r²SCAN run on amorphous InGaZnO4 of low density (4.75 g/cm³), In atom (bonded to 4 O at 2.02 to 2.10 Å), defect-free, quenched sample 2 (remark: such values missed their lab check, which had only other elements; a learned potential made the glass) finished: ¹¹⁵In quadrupolar coupling constant C_Q = -267 MHz, electric-field-gradient (EFG) asymmetry η = 0.26